We ran rev-vdW-DF2 on adsorbed AlClI on Al/Ni-terminated NiAl(110) (remark: some starts fell apart, so it may be short-lived) and found that its minimum adsorbate–surface Al–Ni distance is 2.43 Å, its shortest bond from adsorbate Al to surface Al is 2.84 Å, its minimum adsorbate–surface I–Al distance is 3.05 Å, its adsorbate Al–Cl bond length is 2.14 Å and its adsorbate Al–I bond length is 2.61 Å.